DFT results

Crystal; Symmetry; System; Functional; Remark; Result; measured
Cu3Au-type Ni3Sn; -; (111) surface, film thickness 8.5 Å; r2SCAN; -; mean density of states in a window of roughly ±0.2 eV centred on E_F 1.249 states/eV per atom; -
rhombohedral Al4C3; R-3m; Rh substitutional on Al (Rh_Al) (4-fold site), 1-in-28 replacement; HSE06; -; substitution energy E_sub 3.9 eV; -
sodalite-type Mg4N12P6S; -; Ca substitutional on Mg (Ca_Mg), 1-in-8 replacement; HSE06; -; "calculated largest energy gap near the Fermi level 6.193 eV; calculated energy gap between occupied and unoccupied states 6.193 eV"; -
magnesium copper zinc phosphide (Mg3Cu2Zn2P4); P-3m1; neutral antisite Cu on the Zn sublattice (Cu_Zn), 33-atom host supercell; r2SCAN; -; mean density of states in a window of roughly ±0.4 eV centred on E_F 0.102 states/eV per atom; -
CsAgSnCl6; P312; -; PBEsol; -; "second-order elastic constant C33 16.18 GPa; second-order elastic constant C44 5.77 GPa; ν (Hill average) 0.366; longitudinal sound velocity v_l (polycrystalline) 2.524 km/s; polycrystalline transverse sound velocity 1.160 km/s; Debye temperature derived from elastic moduli 120.8 K"; -
Al2GaPSb2; Imm2; (100) surface, film thickness 4.2 Å; N12-SX; -; EA 3.3 eV; -
scandium zinc nitride (Sc3ZnN2); P63/mmc; Al substitutional on Zn (Al_Zn), 1-in-8 replacement; r2SCAN; -; substitution energy E_sub -0.4 eV; -
titanium niobium cobalt silicide (Ti3NbCo4Si4); Pm; -; HSE06; -; formation energy per atom -0.2 eV atom⁻¹; -
Al4GaN3As2; P1; -; PBEsol; doubtful; m_h* (harmonic average over directions) 1.430 m₀; -
intermetallic La2Pd6In; P-3m1; (10-11) surface, film thickness 3.9 Å; PBEsol; -; surface energy γ 1.2 J m-2; -
Cu3Ge5K2O14; P-1; -; PBEsol; -; formation energy per atom -1.5 eV atom⁻¹; -
barium aluminum sulfide (BaAl2S4); I422; (100) surface, film thickness 3.8 Å; PBEsol+D3(BJ); -; calculated lowest direct band-gap energy E_dir 2.889 eV; bulk BaAl2S4 (cubic, Pa-3): band gap = 4.1 eV